- Al1 B2 Lu1 O6 (R-3): PBEsol static relative permittivity 11.3
- CsBeCl3 (C2/m): PBEsol static relative permittivity 5.7
- Zn2SnSe4 (I-4), at 1.5 GPa: r2SCAN static relative permittivity 10.3
- Al1 Li1 O8 Te2 (C2/m): r2SCAN static relative permittivity 9.2
- Li3 Na1 Se4 Sr2 (Cm): PBEsol static relative permittivity 9.9
- Al3 Ga1 Sb4 (Pmm2): PBEsol (remark: doubtful) static relative permittivity 14.6
- Ga1 N5 Sc4 (Immm): PBEsol (remark: doubtful) static relative permittivity 69.1
- Ba1 Ca1 Se2 (P63/mmc), at the lattice parameters of BaCaS2: r2SCAN static relative permittivity 9.7
- La1 Nb1 O6 Pb1 Zn1 (R3): r2SCAN static relative permittivity 43.8
- CdB2SiO6 (R-3): PBEsol static relative permittivity 9.4
- Ga4 O8 Si1 (C2/m), ε_biax = +3% in the (001) plane: PBEsol static relative permittivity 14.4
- Ag2 Al1 B1 S4 (I-4), ε_biax = -1.5% in the (001) plane: PBEsol static relative permittivity 9.1
- Ca2 O7 V2 (C2/m): r2SCAN+D3(BJ) static relative permittivity 8.9
- tetragonal perovskite SrHfO3, +3% (001) biaxial strain, out-of-plane dimension fixed: r2SCAN static relative permittivity 115.6; vs lab value: unstrained SrHfO3 (Pnma): static permittivity = 31 (ceramic, at 1 MHz)
- Cs2Mg2PAs (P4mm): PBEsol (remark: doubtful) static relative permittivity 12.1
- H1 Rb1 S1 (P21/m): PBEsol static relative permittivity 7.0
- Hg1 K1 Rb1 Te1 (F-43m): PBEsol static relative permittivity 14.5
- Ag1 Cl5 K4 (R-3m): r2SCAN static relative permittivity 5.9
- BeCd4S5 (I-4), at 2 GPa: r2SCAN+D3(BJ) static relative permittivity 8.6
- S8 Sn1 Sr6 (Fm-3m), at the lattice parameters of Ca6SnS8: PBEsol (remark: doubtful) static relative permittivity 10.2
- Ba1 Ca2 O5 Sr2 (C2/m): r2SCAN static relative permittivity 25.5
- Bi1 F1 S1 (P63mc): r2SCAN+D3(BJ)-ATM static relative permittivity 31.9
- Mg5S3SeTe (Imm2): PBEsol static relative permittivity 7.3
- Mg1 S3 Se1 Zn3 (Amm2), ε_biax = -1% in the (001) plane: PBEsol static relative permittivity 8.7